SiH* on Si-terminated Mo$_{3}$Si(110) by r2SCAN+rVV10//rev-vdW-DF2 (remark: the same calculation in rev-vdW-DF2 missed its lab check; some starts fell apart, so it may be short-lived) => reaction energy of formation from gaseous SiH$_{4}$ and gaseous H$_{2}$ -0.70 eV
BHOH adsorbed on the Mo (110) facet by RPBE//rev-vdW-DF2 (remark: the same calculation in rev-vdW-DF2 missed its lab check) => formation energy relative to BH$_{3}$(g), H$_{2}$O(g) and H$_{2}$(g) -2.38 eV